First-principles data

crystal & method & remark & terrace hopping rate per path at 25 °C [s⁻¹] & terrace hopping rate per path at 100 °C [s⁻¹] & terrace hopping rate per path at 250 °C [s⁻¹] & terrace hopping rate per path at 400 °C [s⁻¹] \\
\hline
a single Ir adatom at a B step (with a triangular microfacet), with Ti in every second site of its edge, of Ir(111) & transition-state theory on RPBE with r2SCAN+rVV10's prefactor & the same calculation in r2SCAN+rVV10 missed its lab check on barriers; the adatom is metastable, as it's lower once it enters or rearranges the surface; the added element's arrangement is assumed & 400000 & 9.4e+06 & 3.4e+08 & 2.5e+09 \\
a single Rh adatom at a B step (with a triangular microfacet), with Cu in every second site of its edge, of Rh(111) & transition-state theory on RPBE with PBEsol's prefactor & the same calculation in r2SCAN+rVV10 missed its lab check on barriers; the adatom is metastable, as it's lower once it enters or rearranges the surface; the added element's arrangement is assumed & 1.3e+09 & 5.9e+09 & 3.2e+10 & 8.3e+10 \\
single Cu adatom at a B-type step on Cu(111) with Zn in every other edge site & transition-state theory on r2SCAN+rVV10 & this method missed its lab check on barriers; the added element's arrangement is assumed; only a scale, as the barrier is under 3 kT & 2.6e+11 & 4e+11 & 6.3e+11 & 8.1e+11 \\
single Ru adatom at an A step (with a square microfacet), with Ti in every third site of its edge, of Ru(0001) & transition-state theory on PBEsol & the same calculation in r2SCAN+rVV10 missed its lab check on barriers; the adatom is metastable, as it's lower once it enters or rearranges the surface; the added element's arrangement is assumed & 0.53 & 200 & 170000 & 7.1e+06 \\